When a surface Ru atom (bonded to H and 9 Ru; 1.2 Å below the adsorbate-free surface's top heavy atom; one of 2 alike) beside intact adsorbed Hf(MeCp)2Me(OMe) on Ru(0001), with a quarter layer of O in hcp hollows (2×2) (coverage 0.57 per nm²) is calculated with RPBE ΔSCF on r2SCAN+rVV10 geometries (remark: its lab check passed, but had no case like this; at best metastable, as a reacted form is lower), the Ru 3d5/2 binding energy (referenced to the Fermi level, calibrated to one measured line) is 279.54 eV and the XPS chemical shift of Ru 3d5/2 from the substrate component is -0.45 eV.